Computed values

We ran DFT (r2SCAN) on KCdZn2(BO3)2F (space group P-31c) and found that its energy of the self-trapped hole level above the valence band maximum is 1.65 eV and its hole self-trapping energy is 0.58 eV.
We ran DFT (r2SCAN) on the (210) surface of ZnAs2O4 (space group P42/mbc) and found that its surface energy is 0.39 J m-2.
When CaYNi4Si4 (space group P4mm, No. 99) is calculated with DFT (r2SCAN), the shear modulus is 68 GPa and the Young's modulus of elasticity is 175 GPa.
When NaY7C4 (space group P-6m2, No. 187) is calculated with DFT (r2SCAN), the volumetric mass density is 4.08 g/cm³, the energy above the convex hull of competing phases is 54 meV per atom, the cohesive energy is 5.37 eV per atom and the electronic density of states at the Fermi level N(EF) is 0.32 per eV per atom.
When Ce3(PO4)4 (space group P-1, No. 2) is calculated with r2SCAN+U, the heat of formation is -3.00 eV per atom.
When Ba3H2Si2O6 (space group Pmn21) is calculated with r2SCAN+rVV10, the calculated Eg is 5.44 eV.
We ran hybrid DFT (HSE06) on RbDyTe2 (space group R-3m, No. 166) (remark: 4f levels left out) and found that its calculated lowest direct bandgap is 2.98 eV and its calculated band gap in the presence of spin-orbit coupling is 1.72 eV.
When CaMg3O4 (space group R-3m, No. 166) is calculated with hybrid DFT (HSE06), the calculated lowest direct bandgap is 5.98 eV.